Computed values

Task: estimate the GGA-PBEsol result for the silver bismuth sulfide AgBi3S6 (P-1, triclinic) ([010] axis strained uniaxially by -0.8%).
Answer: ΔE vs. the undeformed cell 0.285 meV/atom and longitudinal stress in uniaxial tension (+) or compression (−) -0.509 GPa

Q: What does r2SCAN meta-GGA give for tetragonal SrC2 (I4/mmm) (-3% biaxial strain in the (001) plane)?
A: The ΔE vs. the undeformed cell is 14.48 meV/atom and the mean in-plane normal stress in the tension-positive convention is -4.287 GPa.

Q: What does r2SCAN meta-GGA give for CuAu-ordered GaAlN2 (P-4m2) (+3.38% shear strain between [100] and [001])?
A: The ΔE vs. the undeformed cell is 6.821 meV/atom and the stress in shear is 5.904 GPa.

Task: estimate the MACE-MPA-0 (machine-learned potential) result for CuAgZnSiSTe3 (P1, triclinic) (-1.6% biaxial strain parallel to (001)).
Answer: ΔE vs. the undeformed cell 2.121 meV/atom and mean in-plane normal stress in the tension-positive convention -0.808 GPa

Task: estimate the r2SCAN meta-GGA result for the francium lutetium selenide FrLuSe2 (R-3m, rhombohedral) (+0.8% biaxial strain parallel to (10-10)).
Answer: ΔE vs. the undeformed cell 1.068 meV/atom and mean in-plane normal stress in the tension-positive convention 0.661 GPa

Q: What does PET-OMat-S (machine-learned potential) give for the rubidium potassium indium chloride RbK2InCl4 (P2/m, monoclinic) (+1.5% biaxial strain parallel to (001))?
A: The ΔE vs. the undeformed cell is 1.121 meV/atom and the mean in-plane normal stress in the tension-positive convention is 0.345 GPa.

Task: estimate the optB88-vdW result for the rubidium potassium gold arsenide RbKAuAs (P2_1/m, monoclinic) (-1.5% biaxial strain parallel to (010)).
Answer: ΔE vs. the undeformed cell 2.093 meV/atom and mean in-plane normal stress in the tension-positive convention -0.723 GPa

Q: What does PET-MAD-S 1.6 (machine-learned potential) give for L12 Ni3Sn (Pm-3m) (+3% biaxial strain in the (001) plane)?
A: The ΔE vs. the undeformed cell is 15.07 meV/atom and the mean in-plane normal stress in the tension-positive convention is 5.975 GPa.